- AuSnInSe3 [Cmcm]: r2SCAN+D3(BJ)-ATM hole effective mass (harmonic mean over directions) 0.322 m0
- α-ZrNCl [Pmmn], sheet, 2 layers: TM hole effective mass (harmonic mean over directions) 0.467 m0
- Ag6Ga4Al2Se5S7 [P1]: DFT-r2SCAN hole effective mass (harmonic mean over directions) 0.551 m0, energy of mixing ΔE_mix (reference states: Ag3Ga2AlSe6 and Ag3Ga2AlS6, both in space group I-4) 6.497 meV per atom
- In3Al2B3P8 [P222]: MGGAC hole effective mass (harmonic mean over directions) 0.305 m0
- InSeO3F [P21/m]: DFT-PBEsol hole effective mass (harmonic mean over directions) 1.335 m0
- CaO3 [Aea2]: PBEsol+D3(BJ) hole effective mass (harmonic mean over directions) 1.982 m0
- MgTa2Se2S2 [Pnnm]: DFT-PBEsol (remark: doubtful: the gap is so narrow that the bands may be inverted) hole effective mass (harmonic mean over directions) 0.627 m0
- Pb4Ti2ZrSnO12 [Fmm2]: DFT (LDA) (remark: doubtful) hole effective mass (harmonic mean over directions) 0.560 m0
- ZrPt4S5Se5 [Cm], sheet, 2 layers: r2SCAN+D3(BJ) hole effective mass (harmonic mean over directions) 0.933 m0
- Pb5MgSe3S3 [P4/mmm]: DFT-PBEsol (remark: doubtful: the gap is so narrow that the bands may be inverted) hole effective mass (harmonic mean over directions) 0.118 m0
- Cs2AsF5 [I4mm]: DFT-PBEsol (remark: doubtful) hole effective mass (harmonic mean over directions) 7.623 m0
- CdMg3Zn2O6 [Cm]: DFT-r2SCAN (remark: doubtful) hole effective mass (harmonic mean over directions) 1.204 m0
- 2H-MoSSe: DFT (LDA) hole effective mass (harmonic mean over directions) 0.838 m0
- LiTl2GaF6 [P-3m1]: DFT (LDA) hole effective mass (harmonic mean over directions) 1.458 m0
- K2Mg2AsBi [P4mm]: DFT-r2SCAN (remark: doubtful) hole effective mass (harmonic mean over directions) 0.531 m0
- Ca2MnRe3O16 [Cm]: r2SCAN+rVV10 (remark: doubtful) hole effective mass (harmonic mean over directions) 4.192 m0
- CdBeHg2Te4 [I-42m]: DFT-r2SCAN hole effective mass (harmonic mean over directions) 0.145 m0, Hill shear modulus 18.26 GPa, Young's modulus E in the Hill approximation 48.19 GPa, elastic tensor component C11 61.04 GPa, elastic tensor component C12 37.12 GPa, elastic tensor component C13 36.76 GPa
- Janus SnSSe: r2SCAN+D3(BJ) hole effective mass (harmonic mean over directions) 0.695 m0
- Mg2SbAsTe4Br2 [Cm]: DFT-PBEsol hole effective mass (harmonic mean over directions) 0.475 m0, energy of mixing ΔE_mix (reference states: MgSbTe2Br and MgAsTe2Br, both in space group C2/m) 2.243 meV per atom
- RbNa4I5 [C2/m]: DFT (LDA) hole effective mass (harmonic mean over directions) 0.849 m0
- Cu3VSTe3 [R3m]: DFT (LDA) hole effective mass (harmonic mean over directions) 0.383 m0
- GaAlBAs2P [C2]: WC hole effective mass (harmonic mean over directions) 0.219 m0
- KBiSeTe [R3m]: GAM (remark: doubtful) hole effective mass (harmonic mean over directions) 1.938 m0
- SnInS2Br [P21/m]: r2SCAN+rVV10 (remark: doubtful) hole effective mass (harmonic mean over directions) 1.575 m0
- Al3GaPAs2Sb [P1]: mTASK hole effective mass (harmonic mean over directions) 0.277 m0
- CdZn3S2Te2 [P3m1]: MGGAC hole effective mass (harmonic mean over directions) 0.381 m0
- Mg2HgZnS4 [I-42m]: DFT-r2SCAN hole effective mass (harmonic mean over directions) 0.502 m0
- Zr2Sn3Se10 [C2/m]: LDA (VWN) hole effective mass (harmonic mean over directions) 0.338 m0
- MgCu2TiS4 [I-4]: HLE17 hole effective mass (harmonic mean over directions) 1.604 m0
- LuScTaNbO8 [P2]: mBJ hole effective mass (harmonic mean over directions) 2.721 m0
- Ga4As2PBi [P-42m]: mBJ hole effective mass (harmonic mean over directions) 0.121 m0
- In2ZrBr6 [R-3]: rev-vdW-DF2 (remark: doubtful) hole effective mass (harmonic mean over directions) 0.764 m0